Calculated properties

PBEsol on HSE06 geometries run on wurtzite gallium(III) nitride, (V_N–Sc_Ga) defect complex, charge -1, spin 1, about Cs symmetry, nucleus: Ga with 3 N at 1.99 to 2.01 Å, 2.89 Å from the atom with the most spin, mean of 2 alike (remark: the ground state is unsure) finished: ⁶⁹Ga quadrupole coupling constant = -9.82 MHz, local spin population from Voronoi analysis = 0.251 electrons